[ωB97X-D3(BJ)] gas-phase silylation Ir(cod)Cp + SiH4 → Ir(SiH3)(cod) + CpH, cod: 1,5-cyclooctadiene: entropy of the singlet transition state for step 1 of 2 relative to the separated reactants at 298 K and 1 bar = -151.5 J/(mol K), zero-point vibrational energy (ZPVE) of the transition state relative to the separated reactants for singlet step 1 of 2 = 4.9 kJ mol⁻¹
[r2SCAN ΔSCF on r2SCAN+rVV10 geometries] hydroxylated anatase TiO2(001) surface (4.7 terminal OH/nm²), C atom (in C4H9O; bonded to 3 H and C; one of 3 alike) of the adsorbed product of the step OH* + tBuOH → OtBu* + H2O, coverage 0.78 per nm² (remark: not checked against measurements; the real surface's full reconstruction is left out; the product may have lower forms): core-level C 1s binding-energy shift (relative to C bonded to 3 H and C in gaseous tBuOH) = -0.63 eV, initial-state part of the C 1s shift (relative to C bonded to 3 H and C in gaseous tBuOH) = 0.60 eV, final-state (screening) part of the C 1s shift (relative to C bonded to 3 H and C in gaseous tBuOH) = -1.23 eV
[LAK with a full core hole on r2SCAN geometries] In-Ga-Zn oxide (amorphous, 1:3:6 metal atomic ratio), O atom (neighbours Ga at 1.82 Å (which has 4 O), Zn at 2.00 Å (5 O), Zn at 2.01 Å (4 O), Zn at 2.41 Å (5 O)), defect-free, quenched sample 8, 1 eV broadening, energy scale calibrated to ZnO's measured peak (remark: not checked against measurements; a learned potential made the glass): O K-edge absorption cross section at the 1st of 4 peaks = 0.99 Mb, peak absorption cross section at the oxygen K edge (2nd peak out of 4) = 0.91 Mb, absolute height of the 3rd of 4 oxygen K-edge absorption peaks = 0.45 Mb, photoabsorption cross-section σ at O K-edge peak 4 of 4 = 0.42 Mb
[DFT (r2SCAN)] W at the Cu(111)/TiN(111) coincidence interface with Ti-terminated TiN, one solute atom per 0.66 nm², matched at 4:3 surface cells, rotated by 30°, TiN strained by -2.4% and -2.4% (remark: this method missed its lab check; an idealized interface, with no sites tried inside the TiN; the conductor would break within itself first): Rice-Wang change in work of separation per solute atom, solute on the TiN fracture surface (negative if embrittling) = 1.63 eV, ΔW_sep (solute on the TiN fracture surface) = 0.39 J/m2
[DFT (r2SCAN)] zirconium disilicide (ZrSi2) (space group Cmcm, orthorhombic), C49 structure, axes c < a < b, in tension along [010], other stresses relaxed: volume change at 15% tensile strain = 8.7 %, volume change at 17.5% tensile strain = 9.9 %, volume change at 20% tensile strain = 10.9 %, volume change at 22.5% tensile strain = 11.6 %
[hybrid DFT (HSE06)] HfZrO4 (space group Pc), Al on Zr's site, net spin 2 μB at charge +1 and 1 μB at charge 0 (remark: the same atoms are lower as another defect; such energies were too low in their lab check): Eem^vert (e⁻ capture, initial q = +1) = 3.77 eV
[HISS] interstitial H in amorphous In-Al-O with an In/Al atomic ratio of 2/1 (remark: a learned potential made the glass; not checked against measurements; leaves out levels buried in the valence band; some of its traps are shallow in r2SCAN, and may ionise in a larger cell): site-to-site scatter (1σ) of the occupied KS defect level, charge state -1, hydroxyl and two trapped electrons = 0.57 eV
[LAK on r2SCAN geometries] In-Ga-Zn oxide (amorphous, 3:2:1 metal atomic ratio), Ga atom (neighbours O at 1.90, 1.94, 1.96 and 1.97 Å; nearest metal In at 2.94 Å; 1.96 Å from the defect) at an O vacancy with one H 2.8 Å away (charge 0; as H on metal; the missing O was bonded to 1 In, 1 Ga and 2 Zn; the metals nearest to the vacant site are Ga at 2.0 Å, In at 2.0 Å, Zn at 2.2 Å, Zn at 2.5 Å and In at 3.6 Å) (remark: a learned potential made the glass; it may ionize in a larger cell; this form is never the stable one in HSE06): l = 0 component of the spin population in the atom's PAW augmentation sphere = 0.039 electrons, l = 1 projected spin population in the atom's PAW augmentation sphere = 0.039 electrons, d contribution to the atomic spin moment inside the PAW sphere = 0.012 electrons
[DFT (r2SCAN)] monoclinic zirconia (space group P21/c, monoclinic), silicon–tantalum defect pair (Si_Zr–Ta_Zr), charge +1, C1 symmetry, local vibrational mode: the 2nd highest of 2, mainly a stretch of O-Si (remark: its lab check passed, but had no case like this): harmonic vibrational wavenumber = 870 cm⁻¹, harmonic frequency with the defect's ²⁸Si replaced by ³⁰Si = 862 cm⁻¹, harmonic frequency ω with an O atom 1.65 Å away from the defect's Si labeled as ¹⁸O instead of ¹⁶O = 841 cm⁻¹
[hybrid DFT (HSE06)] luzonite Ga3AlAs4 (space group P-43m), Sb on Al's site, an ordered alloy, with the pure elements as reservoirs (remark: not checked against measurements): E_form (EF at midgap) = 2.85 eV, most stable charge state with the Fermi level at midgap = 2 e, defect formation energy ΔHD,q (q = +2, EF = EV) = 1.18 eV, defect formation energy ΔHD,q (q = +1, EF = EV) = 2.10 eV, defect formation energy ΔHD,q (q = 0, EF = EV) = 3.42 eV
[LAK ΔSCF on r2SCAN geometries] In-Ga-Zn oxide (amorphous, 2:3:1 metal atomic ratio), In atom (with a share of the trapped electrons; neighbours O at 2.18, 2.18 and 2.45 Å; nearest metal Zn at 2.77 Å; 3.02 Å from the defect) at interstitial H (charge -1; as a hydroxyl; nearest metals Zn at 2.3 Å, Ga at 2.5 Å, In at 2.7 Å, In at 3.0 Å and Ga at 3.1 Å) (remark: not checked against measurements; a learned potential made the glass; it may ionize in a larger cell; metals trap two of the electrons, and in HSE06 such forms are almost never as stable as charge +1; includes a lasting rearrangement of the glass; without the cell's charged background, about 0.2 eV higher per unit of positive charge): In 3d binding energy relative to the average for indium in the defect-free film = -0.87 eV
[rev-vdW-DF2//r2SCAN+rVV10] bare InAs(001)-β2(2×4), neutral Si atom on In's site, 2.96 nm² cell (remark: r2SCAN+rVV10 missed its lab check): sixth-to-second-layer segregation energy for the fourfold site, negative if favorable = -0.07 eV, segregation energy from the sixth atomic layer to the second atomic layer (a threefold site), negative if favourable = 0.34 eV, energy of the atom in the fourth layer relative to the sixth layer = -0.12 eV
[PBE0-D3(BJ)//ωB97X-D3(BJ)] gas-phase dissociation MnCp(CO)(OH2) → MnCp(CO) + H2O (remark: not checked against measurements; a ground state's spin is unsure): bond dissociation energy D_0 = 0.24 eV
[r2SCAN with semicore states] non-crystalline In-Ga oxide of metal composition In:Ga = 1:2, In atom (bonded to 5 O at 2.10 to 2.17 Å), defect-free, quenched sample 5 (remark: such values missed their lab check, which had only other elements; a learned potential made the glass): ¹¹⁵In quadrupolar coupling constant C_Q = 214 MHz
[LAK ΔSCF on r2SCAN geometries] non-crystalline Ga-Zn oxide of metal composition Ga:Zn = 1:1, O atom (of those within 4 Å) whose 1s level changes most at an O vacancy holding one H (charge -1; with two electrons trapped on metals) (remark: not checked against measurements; a learned potential made the glass; without the cell's charged background, about 0.2 eV higher per unit of positive charge; some sites may ionize in a larger cell; some sites aren't minima in HSE06; some sites include a lasting rearrangement of the glass): O 1s core-level shift (CLS) averaged over 27 sites and referenced to the mean O binding energy in the defect-free film = -0.38 eV, O 1s binding energy minus its mean over O atoms in the defect-free film, lowest of 27 sites = -1.24 eV, O 1s core-level binding energy shift relative to the O average in the defect-free film (maximum over 27 sites) = 0.35 eV, O 1s XPS binding energy shift from the oxygen average of the defect-free film, mean of the 11 sites coordinated to 2 Ga and 1 Zn = -0.29 eV, O 1s XPS binding energy shift from the oxygen average of the defect-free film, mean of the 3 sites coordinated to 2 Ga and 2 Zn = -0.19 eV, mean O 1s core-level binding-energy shift over the 3 sites bonded to 3 Ga (relative to the O mean in the defect-free film) = -0.34 eV
[rev-vdW-DF2] vacancy of Sn beside an adatom of H in free-standing monolayer 1T-SnS2 (remark: such values missed their lab check): charge-state transition level (+/0) referenced to the VBM = 1.02 eV, donor ionization energy (+/0) = 0.46 eV, ε(+1/0) vs. vacuum = -5.93 eV, acceptor ionization energy (0/-) = 1.43 eV, charge-state transition level (0/-) under the CBM = 0.05 eV, ε(0/-1) vs. vacuum = -5.51 eV
[B2GP-PLYP-D3(BJ)//ωB97X-D3(BJ)] gas-phase dissociation Co(EtCp)F → Co(EtCp) + F (remark: not checked against measurements): bond dissociation energy D_0 = 5.08 eV
[r2SCAN+rVV10] Si(100)-(2×1), with one H on each dimer atom, band of the symmetric C-H stretch of CH3 bonded to C (6 modes per cell) at the reacting site after the step Si-H* + Hf(NEt2)4 → Si-Hf(NEt2)3* + HNEt2, 1.2 nm² cell (remark: the product may have lower forms): mean bond distance of the stretching bonds = 1.093 Å, k∥ (Cartesian, interatomic, along the bond) = 29.7 eV/Å²
[r2SCAN on HSE06 geometries] cubic Y2O3 (space group Ia-3), N on O's site next to Si on Y's site, charge -1, spin 1/2, on the Y site with 6 O at a mean 2.28 Å, about C1 symmetry, nucleus: Y with 6 O at 2.22 to 2.78 Å, 3.89 Å from the atom with the most spin (remark: this charge is never the stable one): ∫(ρ↑ − ρ↓) dV over the atom's Voronoi cell = 0.214 electrons
[r2SCAN with semicore states] In2O3 in the amorphous phase, O atom (bonded to 4 In at 2.19 to 2.27 Å), defect-free, quenched sample 5 (remark: such values missed their lab check; a learned potential made the glass): NQCC C_Q for ¹⁷O = 0.73 MHz
[RPBE//r2SCAN+rVV10] Si0.5Ge0.5(100) 2×1 with a single F bonded to each dimer atom, etch step F(g) → F (on the site's own Ge), with the surface's Ge-F parted, and Si-F formed (the first reaction of F• near the Ge-Si back bond of (*Si)GeF3; once the site has reacted with 2 F2), at a site where one Ge atom starts bonded to F at 1.70, F at 1.74, F at 1.75, Si at 2.38 Å, 1.22 nm² cell (remark: not checked against measurements; its electronic state is in doubt; one random arrangement of the alloy): energy change from the separated reactants to the product = -3.35 eV
[DFT (r2SCAN)] wurtzite Al0.67Sc0.33N with Si on 8.33% of the cation sites and C on 8.33% of the anion sites, stress-free, one quasi-random Al28Sc16Si4C4N44 cell, lowest unconstrained path found for polarization reversal in 48 formula units (remark: not checked against measurements): polarization reversal barrier = 62.0 meV per formula unit
[HISS] monoclinic HfO2 (space group P21/c), C on O's site next to Si on Hf's site, on the O site with 3 Hf neighbours at a mean 2.08 Å, net spin 1 μB at charge +3 and 0 μB at charge +2 (remark: it has rearranged away from the named sites; this method missed its lab check): charge-state transition level (3+/2+) referenced to the VBM = 3.29 eV, charge-state transition level (3+/2+) under the CBM = 3.28 eV
[HISS] an O vacancy with added Cl near the interface of amorphous HfO2 on amorphous InGaZnO4, 0.0 Å into the amorphous HfO2 from interface 1 (remark: one site in one model; includes a wider rearrangement of the stack; a lower structure may be missing; not checked against measurements): passivation reaction energy referenced to Cl2 molecules, with the Fermi level at mid-gap of amorphous InGaZnO4 (negative = exothermic) = -1.33 eV, passivation reaction energy with HCl as source and 1/2 H2 as by-product, EF at mid-gap of amorphous InGaZnO4 (negative if exothermic) = -0.31 eV